## Sr2Rh4Sn3Sb in P-4m2
DFT-r2SCAN results
dNN(Rh–Sn): 2.64 Å
dNN(Rh–Sb): 2.65 Å
dNN(Sr–Rh): 3.47 Å

## RbKMnCl4 in P2_1/m
r2SCAN+U+rVV10 results
dNN(Mn–Cl): 2.35 Å
dNN(K–Cl): 3.14 Å
dNN(Rb–Cl): 3.23 Å

## Er2Ni3Si5 in Ibam
DFT-r2SCAN results
dNN(Ni–Si): 2.25 Å
dNN(Er–Si): 2.83 Å

## LaMnZr2N4 in Cmcm
DFT-r2SCAN results
dNN(Mn–N): 1.94 Å
dNN(Zr–N): 2.12 Å
dNN(La–N): 2.52 Å

## LuCoO3 perovskite in Pnma
r2SCAN+U results
dNN(Co–O): 1.91 Å
dNN(Lu–O): 2.17 Å

## Rb4ScSbCl12 in P4/mmm
r2SCAN+rVV10 results
dNN(Sb–Cl): 2.39 Å
dNN(Sc–Cl): 2.48 Å
dNN(Rb–Cl): 3.36 Å

## K6RhF12 in P-1
DFT-r2SCAN results
dNN(Rh–F): 1.90 Å
shortest F–F bond length: 1.97 Å
dNN(K–F): 2.48 Å

## W2CrFe3 in R-3m
DFT-r2SCAN results
shortest Fe–Fe bond length: 2.37 Å
dNN(Cr–Fe): 2.38 Å
dNN(W–Fe): 2.77 Å

## Sc2HfFe in Pnma
DFT-r2SCAN results
dNN(Hf–Fe): 2.44 Å
dNN(Sc–Fe): 2.64 Å

## ScRh4Ge2 in Pnma
DFT-r2SCAN results
dNN(Rh–Ge): 2.37 Å
dNN(Sc–Rh): 2.66 Å

## SrPdIn in Pnma
DFT-r2SCAN results
dNN(Pd–In): 2.84 Å
dNN(Sr–Pd): 3.18 Å

## WCrRhIr in Pmmm
DFT-r2SCAN results
dNN(Cr–Rh): 2.69 Å
dNN(W–Ir): 2.69 Å